Simulation summary

DD-PBE0 on HSE06 geometries gives the Si-La pair (Si(Hf)–La(Hf)) in monoclinic hafnium oxide (charge 0, spin 1/2, about C1 symmetry, nucleus: Hf with 7 O at 2.01 to 2.33 Å, 2.11 Å from the atom with the most spin) (remark: a lower, rearranged state exists) an atomic spin population (Voronoi partitioning) of -0.002 electrons.
a mean-field microkinetic model on RPBE//rev-vdW-DF2 (worse than guessing on published processes) gives the TaBr5 → (CH3)2NNH2 thermal ALD cycle for TaN on N-terminated ε-TaN(10-11) (doses: 10 Pa for 2 s then 100 Pa for 10 s, with 5 s purges) (remark: this model missed its lab check; the model lacks some of a nitride's states, so a lack of growth may be false; no growth of TaN; that may be false, as this functional puts deposition too far uphill) a net GPC (N, 100 °C) of -0.0085 atoms/nm², a net GPC (Ta, 100 °C) of -0.0085 atoms/nm², a net GPC (N, 200 °C) of 0.00 atoms/nm², a net GPC (Ta, 200 °C) of 0.00 atoms/nm², a net GPC (N, 300 °C) of 0.00 atoms/nm² and a net GPC (Ta, 300 °C) of 0.00 atoms/nm².
r²SCAN gives Al substituting for Co at the coincidence interface of Si-terminated CoSi2(111) with bcc Ta(110) (one solute atom per 1.22 nm², matched at 5:8 surface cells, rotated by 24.7°, Ta strained by 0.5% and -1.5%) (remark: not checked against measurements; an idealized interface, with no sites tried inside the Ta) a minimum segregation energy over all sites, relative to a substitutional site in bulk CoSi2 (negative if bound) of -0.74 eV.
r²SCAN predicts that interstitial O at the core of the 30° Shockley partial dislocation with P core atoms in InP (indium phosphide) [F-43m, no. 216] (Burgers vector 1/6⟨112⟩, line along ⟨110⟩, glide plane (111), core structure: glide set, with its core atoms paired along the line, one defect per 16.7 Å of line) has a nearest-neighbor distance of O at the dislocation core, charge state 0 of 1.57 angstrom, a Löwdin charge on O at the dislocation core in charge state 0 of -0.75 e, a distance of the lowest-energy site from the dislocation core centre, charge state 0 of 0.7 angstrom and an excess Voronoi volume, in the undecorated dislocation core, of the lowest-energy site for defect charge 0 of 0.4 %.
r2SCAN+rVV10 + transition-state theory with a kT/h prefactor gives a Si dangling bond (backed by three Si, a centre of the Pb family) near the interface of SiO2 on Si0.75Ge0.25(110) coherently strained to Si (0.7 Å into the Si0.75Ge0.25 from interface 2, total charge 0, reaction: Si-H + H2O → Si-OH + H2) (remark: one path at one site in one model; the bonds that change differ from those named; the reactants have a lower arrangement; not checked against measurements) a log10 of the ZPE-corrected forward rate constant in s⁻¹ at 125 °C of -1.7 and a log10 of the ZPE-corrected forward rate constant in s⁻¹ at 400 °C of 4.5.
GGA-PBEsol gives the band of the antisymmetric C-H stretch of CH3 bonded to In (4 modes per cell) at the reacting site after the step O-SiMe3* + InMe3 → O-InMe2* + SiMe4 (earlier: SiMe3(NMe2) binds at O-H and loses NMe2 as HNMe2) on (101) surface of α-cristobalite SiO2 with 4.9 Q³ silanols/nm² (1.6 nm² cell) (remark: such values missed their lab check in r2SCAN+rVV10; another conformer than in r2SCAN+rVV10; the product may have lower forms) a mean harmonic wavenumber weighted by IR intensity of 3069 cm-1.
RPBE//rev-vdW-DF2 predicts that Ir(CH2CHCHCH)Cp adsorbed on Ir(100) (remark: the same calculation in rev-vdW-DF2 missed its lab check) has a formation energy relative to Ir(s), CH4(g) and H2(g) of 9.73 eV.
r2SCAN+rVV10 gives a (001) superlattice of perovskite CaTiO3 and CaHfO3 (1 and 1 cation planes in turn, stress-free, space group P21, pseudocubic axes a ≤ b) (remark: not checked against measurements; the cell is polar, so this may be a frozen ferroelectric's response) a polarization P from ionic displacements and formal charges of 6.0 μC/cm2.
r2SCAN molecular dynamics gives one impact of a neutral 50 eV Ar atom on clean Si(100)-p(2×2) (buckled dimers) + 13.5 F/nm² (incident at 55° from the normal, on a line that passes 1.98 Å from F 1.0 Å above the top and 0.81 Å from F 0.9 Å above the top, slab at 0 K, depths below the host's highest atom, negative above it) (remark: one trajectory, not a mean) a ΔE_pot at 0.8 fs of -0.01 eV, a ΔE_pot at 5 fs of 0.06 eV, a ΔE_pot at 9.2 fs of 0.38 eV, a ΔE_pot at 13.4 fs of 1.08 eV, a ΔE_pot at 17.7 fs of 1.29 eV and a ΔE_pot at 21.9 fs of 1.23 eV.
HSE06-D3(BJ)//r2SCAN+rVV10 gives the etch step (*N)2(*NH)Hf(NH2) + HCl(g) → (*N)2(*NH)HfCl + NH3(g) (HCl replacing NH2; Hf in place of the reacting Si atom; the site also has a dative bond to *NH) on β-Si3N4(0001) with 6.0 NH2 and 6.0 NH per nm² (1.50 nm² cell) (remark: r2SCAN+rVV10 missed its lab check on barriers; a barrierless path may exist; a higher saddle may lie on the way; the saddle covers only a later part of the step; the saddle may be that of another motion) an activation energy relative to the start of the reaction path of 0.34 eV, a TS energy relative to isolated reactants of -1.59 eV and an effective barrier (largest energy rise from an earlier to a later state along the pathway, including desorption) of 0.45 eV.
r2SCAN on HSE06 geometries gives vanadium (V, which isn't a vacancy) on La's site in hexagonal La2O3 [P-3m1] (charge +1, spin 1/2, about Cs symmetry, nucleus: O with 1 V at 1.77 Å and 3 La at 2.61 to 2.72 Å, 1.77 Å from the atom with the most spin, mean of 2 alike) (remark: in a test radical the isotropic part was over 25% off the all-electron value) an isotropic ¹⁷O HFCC of 4.64 MHz and a ¹⁷O dipolar hyperfine coupling T (A∥ = a_iso + 2T) of -2.58 MHz.
r²SCAN predicts that a Zn atom (bonded to 5 O; 3.69 Å from the defect) at an O vacancy holding one H (charge -1; as H on metal; the missing O was bonded to 2 In and 1 Zn; nearest metals In at 1.5 Å, In at 1.8 Å, Zn at 2.1 Å, Ga at 3.3 Å and Zn at 3.5 Å) in low-density a-InGaZnO4 model with ρ = 5.24 g·cm⁻³ (remark: not checked against measurements; a learned potential made the glass; it may ionize in a larger cell; metals trap two of the electrons, and in HSE06 such forms are almost never as stable as charge +1; without the cell's charged background, about 0.2 eV higher per unit of positive charge; with the core hole its sign may differ) has an initial-state contribution to the Zn 1s binding energy shift from the average over Zn atoms in the defect-free film of 0.14 eV and a ΔE_B(Zn 1s, initial state) with respect to the same site in the defect-free cell of 0.01 eV.
harmonic transition-state theory on rev-vdW-DF2 gives the reaction Mo(CH2CHCH2)Cp(CO)2* → Mo(CH2CCH2)Cp(CO)2* + H* on Mo(111) (remark: this method missed its lab check on barriers; the barrier may be far too high, as the path may not begin at the reactant's lowest pose) a 200 °C forward rate constant, log10(k/s⁻¹) of 5.0, a 300 °C forward rate constant, log10(k/s⁻¹) of 6.5, a 400 °C forward rate constant, log10(k/s⁻¹) of 7.6, a log₁₀(k_−1/s⁻¹), reverse step, per site with θ = 1 for each reacting adsorbate, T = 300 °C of 1.0 and a log10 of the reaction probability per incident gas molecule at 300 °C of 0.0.
RPBE//r2SCAN+rVV10 gives the etch step CF4(g) → CF3 (on 1 Al and 1 O) + F (on 1 Al) (CF4 breaking its C-F bond) on bare amorphous Al2O3 (1.11 nm² cell) (remark: not checked against measurements; one patch of a glass that a learned potential made) a ΔE_ads prior to reaction (< 0 when bound) of 0.11 eV and a reaction energy from separated reactants to product of -1.69 eV.
rev-vdW-DF2 predicts that atomic Cl adsorbed on Ni/Si-terminated NiSi(111) precovered with 1.9 Me-amd per nm² (1.54 nm² cell, Me-amd: N,N'-dimethylacetamidinate) (remark: the layer rearranges into a higher form than its reference, and a lower one may exist; the search may have missed a lower arrangement of the layer) has a minimum bond length from adsorbed-species chlorine to surface silicon of 2.15 angstrom.
r²SCAN predicts that an O atom (of a hydroxyl; neighbours Ga at 1.93 Å (which has 4 O), Zn at 2.13 Å (4 O), Zn at 2.19 Å (4 O); H at 0.993 Å; 0.99 Å from the defect) at interstitial H (charge +1; as a hydroxyl; nearest metals Zn at 2.4 Å, Ga at 2.5 Å, Zn at 2.6 Å, Ga at 2.6 Å and Zn at 2.8 Å) in amorphous GaZnO_x (Ga/Zn = 1/5) (remark: such values missed their lab check; a learned potential made the glass) has a ¹⁷O quadrupole coupling constant (C_Q) of -4.45 MHz and an asymmetry parameter η of the electric field gradient tensor of 0.61.
harmonic transition-state theory on r2SCAN+rVV10//rev-vdW-DF2 gives the reaction Ni(acac)2* → Ni(acac)* + acac* on Al/Ni-terminated NiAl(110) precovered with 3.0 C2H5 per nm² (1.64 nm² cell, acac: acetylacetonate) (remark: the same calculation in rev-vdW-DF2 missed its lab check on clean surfaces' barriers; the path may rise further; only an estimate, as no saddle converged; may be too fast, as any rise to the separated fragments isn't counted) a 200 °C forward rate constant, log10(k/s⁻¹) of 5.4, a 300 °C forward rate constant, log10(k/s⁻¹) of 6.5, a 400 °C forward rate constant, log10(k/s⁻¹) of 7.3 and a log10 of the reactive sticking coefficient at 300 °C, neglecting site blocking by the layer of 0.0.
HSE predicts that interstitial O near the interface of amorphous HfO2 on amorphous In3GaZn2O8 (4.3 Å into the amorphous In3GaZn2O8 from interface 2, bonded to 1 In + 2 O at charge +2, bonded to 3 In + 1 Zn at charge -2) (remark: one site in one model) has a net spin moment, q = -1 of 1 μ_B, a shortest interatomic distance from the O atom to a bonded neighbour, In, charge state -1 of 2.087 angstrom, a q_IAO(O), charge state -1 of -0.88 e and a Hirshfeld spin population of the most spin-polarized atom, O, charge state -1 of 0.70 μ_B.
r²SCAN predicts that the P interstitial in periclase (magnesium oxide) (charge -1) has a shortest P–O interatomic distance of 1.64 angstrom, a spring constant for stretching between phosphorus and the closest oxygen atom of 28.9 eV/Å², a nearest-neighbor P–Mg distance (3 Mg atoms) of 2.23 angstrom and a radial force constant k_r between P and each of its 3 nearest Mg neighbours of 12.9 eV/Å².
r²SCAN predicts that an O atom (bonded to 2 In and 2 Zn; 2.75 Å from the defect) at an O vacancy holding one H (charge -1; as H on metal; the missing O was bonded to 3 In and 1 Zn; nearest metals In at 1.6 Å, In at 2.0 Å, Zn at 2.3 Å, In at 2.7 Å and In at 3.6 Å) in amorphous InZnO_x (In/Zn = 1/3) (remark: such values missed their lab check; a learned potential made the glass; it may ionize in a larger cell; metals trap two of the electrons, and in HSE06 such forms are almost never as stable as charge +1) has a ¹⁷O quadrupole coupling constant (C_Q) of -2.09 MHz and an asymmetry parameter η of the electric field gradient tensor of 0.79.
binary-encounter-Bethe (BEB) theory on G0W0 levels//ωB97X-D3(BJ) gives gaseous TeH(SiMe3) (name: hydrido(trimethylsilyl)tellurium) (remark: not checked against measurements) a total electron-impact ionization cross section at 10 eV of 0.751 Å², a total electron-impact ionization cross section at 12 eV of 1.98 Å², a total electron-impact ionization cross section at 15 eV of 4.51 Å², a total electron-impact ionization cross section at 20 eV of 9.29 Å², a total electron-impact ionization cross section at 30 eV of 15.3 Å² and a total electron-impact ionization cross section at 50 eV of 19.2 Å².
ωB97M-V/SMD//B3LYP-D4 predicts that the splitting of the silicon–nitrogen bond of Si(NH2)2-NH in the Si(NH2)2NH(SiH2NH)3 ring, a molecular model of silicon nitride, through H3O⁺-mediated acid hydrolysis in water (3 further explicit waters, etchant at 1 mol/L, associative path) (remark: this method missed its lab check) has a ΔE_elec of the reactant complex vs. separated reactants of -91.0 kJ/mol, an electronic energy of TS1 (Si–O bond formation) relative to the isolated reactants of -80.0 kJ/mol, a ΔE_elec of the first intermediate (adduct) vs. separated reactants of -99.5 kJ/mol, a ΔE(TS2, H transfer) relative to separated reactants of -84.6 kJ/mol, a ΔE_el(separated reactants → adduct IM2) of -102.6 kJ/mol and a ΔE(TS3) vs. separated reactants (2 H transfers) of -72.9 kJ/mol.
r2SCAN with a full core hole predicts that an O atom (neighbours Ga at 1.83 Å (which has 4 O), Ga at 1.93 Å (5 O), Ga at 1.97 Å (4 O); 3.03 Å from the defect) at an O vacancy (charge 0; the missing O was bonded to 3 Ga; nearest metals Ga at 1.4 Å, Ga at 1.7 Å, Ga at 2.3 Å, Ga at 3.3 Å and Ga at 3.4 Å) in glassy Ga2O3 (remark: such values missed their lab check; a learned potential made the glass; includes a lasting rearrangement of the glass) has a ΔE_onset (O K-edge XAS, relative to the same atom without the defect) of -0.70 eV and an O K-edge XAS centroid shift vs. the same atom in the defect-free structure of 0.10 eV.
PBEsol on HSE06 geometries predicts that a Cd substitutional in cubic diamond (carbon) (charge +1, spin 3/2, about Td symmetry, nucleus: Cd with 12 C at 1.92 to 2.58 Å, part of the defect, 1.92 Å from the atom with the most spin) has an atomic spin population (Voronoi partitioning) of 0.310 electrons.